DFT results

AgF₆GaNa (P4₂nm, #102) / r2SCAN / mean Bader basin volume (Na) 7.8 Å³ / mean Bader basin volume (Ag) 15.5 Å³ / mean Bader basin volume (Ga) 6.6 Å³ / mean Bader basin volume (F) 14.5 Å³
Ga₆Zr₅ (Cmmm, #65) / r2SCAN / mean Bader basin volume (Zr) 16.5 Å³ / mean Bader basin volume (Ga) 20.9 Å³
Ba4RhPt (P21/c) / r2SCAN / mean Bader basin volume (Ba) 39.9 Å³ / mean Bader basin volume (Rh) 46.9 Å³ / mean Bader basin volume (Pt) 46.7 Å³
CoCr₅Ir₆ (Immm, #71) / r2SCAN / mean Bader basin volume (Cr) 9.4 Å³ / mean Bader basin volume (Co) 10.0 Å³ / mean Bader basin volume (Ir) 17.3 Å³
CaPdAl (P-62m) / r2SCAN / mean Bader basin volume (Ca) 13.6 Å³ / mean Bader basin volume (Pd) 31.6 Å³ / mean Bader basin volume (Al) 15.2 Å³
Ba₂PbTl (P2₁/m, #11) / r2SCAN / mean Bader basin volume (Ba) 33.9 Å³ / mean Bader basin volume (Tl) 47.5 Å³ / mean Bader basin volume (Pb) 52.0 Å³
PdSiY (Imm2, #44) / r2SCAN / mean Bader basin volume (Y) 14.8 Å³ / mean Bader basin volume (Pd) 22.1 Å³ / mean Bader basin volume (Si) 19.4 Å³
MnInGaS4 (R3m) / r2SCAN+rVV10 / mean Bader basin volume (Mn) 13.4 Å³ / mean Bader basin volume (In) 14.9 Å³ / mean Bader basin volume (Ga) 13.2 Å³ / mean Bader basin volume (S) 27.4 Å³
AlB₄Hf (P6/mmm, #191) / r2SCAN / mean Bader basin volume (Hf) 11.8 Å³ / mean Bader basin volume (Al) 4.2 Å³ / mean Bader basin volume (B) 9.8 Å³
hexagonal germanium monoselenide / r2SCAN+rVV10 / mean Bader basin volume (Ge) 17.4 Å³ / mean Bader basin volume (Se) 30.0 Å³
Nb2V3Si (P63/mmc) / r2SCAN / mean Bader basin volume (Nb) 16.2 Å³ / mean Bader basin volume (V) 12.5 Å³ / mean Bader basin volume (Si) 17.8 Å³
TaW (Cmmm, #65) / r2SCAN / mean Bader basin volume (Ta) 15.3 Å³ / mean Bader basin volume (W) 18.2 Å³
BaBi₂Sn₂ (R3̄m, #166) / r2SCAN+rVV10 / mean Bader basin volume (Ba) 30.6 Å³ / mean Bader basin volume (Sn) 30.0 Å³ / mean Bader basin volume (Bi) 43.7 Å³
GaPt₂ (Pnma, #62) / r2SCAN / mean Bader basin volume (Pt) 17.4 Å³ / mean Bader basin volume (Ga) 9.9 Å³
Tb2BiO2 (I4/mmm) / r2SCAN / mean Bader basin volume (Tb) 16.0 Å³ / mean Bader basin volume (Bi) 44.0 Å³ / mean Bader basin volume (O) 12.9 Å³
MnNiSe₃Tl (P2₁/m, #11) / r2SCAN / mean Bader basin volume (Tl) 30.4 Å³ / mean Bader basin volume (Ni) 12.4 Å³ / mean Bader basin volume (Mn) 11.0 Å³ / mean Bader basin volume (Se) 28.7 Å³
Br₇Cs₄Np (C2/m, #12) / r2SCAN+U / mean Bader basin volume (Cs) 40.6 Å³ / mean Bader basin volume (Np) 21.9 Å³ / mean Bader basin volume (Br) 44.4 Å³
InPtRh₂Sc₄ (R3̄m, #166) / r2SCAN / mean Bader basin volume (Sc) 10.7 Å³ / mean Bader basin volume (Rh) 25.5 Å³ / mean Bader basin volume (Pt) 26.9 Å³ / mean Bader basin volume (In) 25.2 Å³
Al₂MnZn (I4/mmm, #139) / r2SCAN / mean Bader basin volume (Mn) 15.8 Å³ / mean Bader basin volume (Zn) 15.4 Å³ / mean Bader basin volume (Al) 12.6 Å³
NaGdTeS (R3m) / r2SCAN+rVV10 / mean Bader basin volume (Na) 9.7 Å³ / mean Bader basin volume (Gd) 17.7 Å³ / mean Bader basin volume (Te) 45.3 Å³ / mean Bader basin volume (S) 35.1 Å³
Cr₂Se₄Zr (C2/m, #12) / r2SCAN / mean Bader basin volume (Cr) 11.4 Å³ / mean Bader basin volume (Zr) 14.5 Å³ / mean Bader basin volume (Se) 28.4 Å³
RbRaNbS4 (P21/m) / r2SCAN+rVV10 / mean Bader basin volume (Rb) 29.0 Å³ / mean Bader basin volume (Ra) 31.0 Å³ / mean Bader basin volume (Nb) 14.2 Å³ / mean Bader basin volume (S) 36.3 Å³
C₈H₈N₂ (P2₁2₁2₁, #19) / r2SCAN+rVV10 / mean Bader basin volume (C) 10.3 Å³ / mean Bader basin volume (H) 6.1 Å³ / mean Bader basin volume (N) 13.7 Å³
H₂I₆Zr (C2/c, #15) / r2SCAN+rVV10 / mean Bader basin volume (Zr) 14.5 Å³ / mean Bader basin volume (H) 7.4 Å³ / mean Bader basin volume (I) 47.7 Å³
K2ICl (R-3m) / r2SCAN+rVV10 / mean Bader basin volume (K) 22.2 Å³ / mean Bader basin volume (I) 58.6 Å³ / mean Bader basin volume (Cl) 41.4 Å³
Ba₂BeSb₂ (Ibam, #72) / r2SCAN+rVV10 / mean Bader basin volume (Ba) 30.5 Å³ / mean Bader basin volume (Be) 4.7 Å³ / mean Bader basin volume (Sb) 51.5 Å³
FeIr₂Si (P4/mmm, #123) / r2SCAN / mean Bader basin volume (Ir) 17.9 Å³ / mean Bader basin volume (Fe) 10.6 Å³ / mean Bader basin volume (Si) 6.7 Å³
C₂H₇CoO₈P (P2₁/c, #14) / r2SCAN+U+rVV10 / mean Bader basin volume (Co) 9.3 Å³ / mean Bader basin volume (H) 2.1 Å³ / mean Bader basin volume (C) 6.2 Å³ / mean Bader basin volume (P) 3.5 Å³ / mean Bader basin volume (O) 14.7 Å³
astatine monoiodide (AtI) (Cmcm, #63) / r2SCAN+rVV10 / mean Bader basin volume (At) 44.7 Å³ / mean Bader basin volume (I) 43.0 Å³
Ba₄GeI₂S (P2/m, #10) / r2SCAN+rVV10 / mean Bader basin volume (Ba) 30.9 Å³ / mean Bader basin volume (Ge) 50.2 Å³ / mean Bader basin volume (S) 39.6 Å³ / mean Bader basin volume (I) 54.8 Å³
RuV₂W (P4/mmm, #123) / r2SCAN / mean Bader basin volume (V) 9.7 Å³ / mean Bader basin volume (W) 17.9 Å³ / mean Bader basin volume (Ru) 18.2 Å³
Hf2PdPt5 (Pbam) / r2SCAN / mean Bader basin volume (Hf) 11.5 Å³ / mean Bader basin volume (Pd) 15.5 Å³ / mean Bader basin volume (Pt) 17.9 Å³